Computed values

We ran HSE06 on r2SCAN geometries on an In atom (with a share of the trapped electrons; neighbours O at 2.09, 2.22, 2.27, 2.39 and 2.43 Å; nearest metal In at 2.84 Å; 3.17 Å from the defect) at interstitial H (charge -1; as a hydroxyl; nearest metals Ga at 2.3 Å, Ga at 2.3 Å, Zn at 2.4 Å, Zn at 2.5 Å and In at 3.2 Å) in a-InGaZnO₄ (cooling rate 270 K/ps) (remark: such values missed their lab check, which had only other elements; a learned potential made the glass; metals trap two of the electrons, and in HSE06 such forms are almost never as stable as charge +1; includes a lasting rearrangement of the glass) and found that its C_Q (e²qQ/h) of ¹¹⁵In is -360 MHz and its quadrupolar asymmetry parameter ηQ is 0.43.
When an In atom (bonded to 5 O at 2.07 to 2.18 Å) in amorphous In-Ga-Zn-O (In:Ga:Zn = 10:1:1) (defect-free, quenched sample 2) is calculated with r2SCAN with semicore states (remark: such values missed their lab check, which had only other elements; a learned potential made the glass), the C_Q (e²qQ/h) of ¹¹⁵In is 144 MHz.